First-principles data

Task: estimate the r²SCAN0 result for In2O6SnZn in No. 146 (+2.4% uniaxial deformation along [0001], cell otherwise fixed).
Answer: calculated band gap 4.0 eV

Q: What does optB88-vdW give for MgNScZr2 in No. 123?
A: The calculated band gap is 0.0 eV.

Task: estimate the DFT (r2SCAN) result for W2RuNi in Pmm2 (+2% uniaxial strain along [001]).
Answer: calculated band gap 0.0 eV

Task: estimate the DFT (r2SCAN) result for MoO8PbSrW in No. 82.
Answer: calculated band gap 3.4 eV

Q: What does LDA+SOC give for CdPbS2 in No. 156 (keeping the PbCdSe2 lattice)?
A: The calculated band gap is 1.0 eV.

Task: estimate the r²SCANh result for BiI6Rh in No. 5 (-0.75% strain applied along the [100] axis).
Answer: calculated band gap 1.8 eV

Task: estimate the HSE06+D3(BJ) result for SSc2Te2 in No. 166 (remark: doubtful: the gap is so narrow that the bands may be crossed or inverted).
Answer: calculated band gap 0.1 eV

Task: estimate the HSE06+D3(BJ) result for Zr2S2SeTe in P3m1 (+1.5% biaxial strain in the (0001) plane, other dimensions held).
Answer: calculated band gap 0.0 eV

Task: estimate the hybrid DFT (HSE06) result for BeCd2Te3 in P3m1.
Answer: calculated band gap 1.9 eV

Task: estimate the hybrid DFT (HSE06) result for Hf2ZrCN in R3m.
Answer: calculated band gap 0.0 eV

Q: What does hybrid DFT (HSE06) give for B3InP4 in No. 115?
A: The calculated band gap is 0.7 eV.

Q: What does N12-SX give for CdTe4Zn3 in No. 115?
A: The calculated band gap is 2.0 eV.